{"compound": "HfZrO4", "space_group": "Pc", "system": "W on Hf's site next to Y on Hf's site, an ordered alloy, in its lowest form at each charge", "method": "HSE06", "remark": "the supercell may bias an open shell's anisotropy; it may have changed its form; not checked against measurements", "formation enthalpy change of the defect in charge state 0 with +2% equibiaxial strain in the (001) plane [meV]": -145}
{"compound": "4H-SiC", "system": "scandium–carbon complex (Sc_Si–C_Si), in its lowest form at each charge", "method": "HSE06", "remark": "a charge isn't stable at this strain; not checked against measurements", "change in defect formation energy at +2% biaxial strain in the (001) plane for charge state +1, with the Fermi level at the VBM [meV]": -46}